First-principles data

Nb<sub>2</sub>Ru in No. 164 (P = 6 GPa) was studied in HISS, where its density of states within about 0.2 eV of the Fermi level equals 0.284 states/eV per atom.